First-principles data

Within r2SCAN meta-GGA, rhombohedral AuVO2 (gold vanadium oxide) (R-3m, no. 166) is found to have a density of states within about 0.2 eV of the Fermi level of 0.401 states/eV per atom, a mean Fermi velocity of 3.376 10⁵ m/s, a spin polarisation near the Fermi level of 85.84 % and a largest spin moment on one atom of 0.861 μB.
Within r2SCAN meta-GGA, monoclinic V-Co-Cu compound V2Co3Cu3 (C2/m, no. 12) is found to have a density of states within about 0.2 eV of the Fermi level of 0.604 states/eV per atom.
Within rev-vdW-DF2, rhombohedral BePbSTe (R3m, no. 160) (+2.4% uniaxial strain along [11-20], other dimensions held) (remark: doubtful) is found to have a density of states within about 0.2 eV of the Fermi level of 0.275 states/eV per atom.
Within SCAN, monoclinic PtNiGe2 (platinum nickel germanide) (P2_1/m, no. 11) (+1% biaxial strain in the (001) plane, other dimensions held) is found to have a density of states within about 0.2 eV of the Fermi level of 0.342 states/eV per atom.
Within DFT (PBEsol), rhombohedral Ni-Hg-Al compound NiHgAl4 (R-3m, no. 166) (-3% biaxial strain in the (0001) plane, other dimensions held) is found to have a density of states within about 0.2 eV of the Fermi level of 0.299 states/eV per atom, an energy relative to the unstrained cell of 23.49 meV/atom and a mean in-plane stress, positive in tension of -7.631 GPa.
Within DFT (PBE), hexagonal Ru-Ir compound RuIr (P-6m2, no. 187) (-2.4% biaxial strain in the (0001) plane) is found to have a density of states within about 0.2 eV of the Fermi level of 0.983 states/eV per atom, a mean Fermi velocity of 5.299 10⁵ m/s and a mean in-plane stress, positive in tension of -18.50 GPa.
monoclinic Ti2SiGe3 (C2, no. 5) was studied in DFT (PBEsol), where its density of states within about 0.2 eV of the Fermi level equals 0.367 states/eV per atom.
rhombohedral Hf2ZrCr2N5 (hafnium zirconium chromium nitride) (R3m, no. 160) was studied in DFT-LDA, where its density of states within about 0.2 eV of the Fermi level equals 0.427 states/eV per atom, its spin polarisation near the Fermi level equals 14.31 % and its largest spin moment on one atom equals 1.913 μB.
FeMn3 (Pm-3m) was studied in r2SCAN meta-GGA (remark: doubtful), where its density of states within about 0.2 eV of the Fermi level equals 1.394 states/eV per atom and its mean Fermi velocity equals 3.143 10⁵ m/s.
Within DFT (PBEsol), BaAl4 (I4/mmm) (-4.5% biaxial strain in the (100) plane, other dimensions held) is found to have a density of states within about 0.2 eV of the Fermi level of 0.274 states/eV per atom.
Within DFT-LDA, hexagonal Hf2NCl (P-6m2, no. 187) is found to have a density of states within about 0.2 eV of the Fermi level of 0.313 states/eV per atom and a mean Fermi velocity of 4.286 10⁵ m/s.
rhombohedral Cd2PF (R-3m, no. 166) (at 5 GPa) was studied in DFT (PBEsol) (remark: doubtful), where its density of states within about 0.2 eV of the Fermi level equals 0.034 states/eV per atom.